Calculated properties

## (11-28)[1-100] symmetric tilt grain boundary in hcp Zr
r2SCAN results
remark: r2SCAN puts another bulk phase lower; may depend on the cell's size; the boundary is a wide layer
minimum Zr-Zr separation: 2.86 Å